DFT-r2SCAN gives CsSiB3O7 [Pna21] (remark: signs depend on the cell's orientation) a linear electrooptic coefficient r33 (ionic term) of -0.51 pm/V, a linear electrooptic coefficient r23 (ionic term) of 0.47 pm/V, a linear electrooptic coefficient r42 (ionic term) of 0.27 pm/V, a linear electrooptic coefficient r51 (ionic term) of 0.36 pm/V and a linear electrooptic coefficient r13 (ionic term) of 0.34 pm/V. HSE06 + SOC gives hole-type charge carriers in Ba2Zr3O8 [C2/m] an absolute Seebeck coefficient S(T = 900 K) at doping level N = 1e+18 cm⁻³ of 848 μV/K, an absolute Seebeck coefficient S(T = 900 K) at doping level N = 1e+19 cm⁻³ of 650 μV/K, an absolute Seebeck coefficient S(T = 900 K) at doping level N = 1e+20 cm⁻³ of 451 μV/K and an absolute Seebeck coefficient S(T = 900 K) at doping level N = 1e+21 cm⁻³ of 253 μV/K.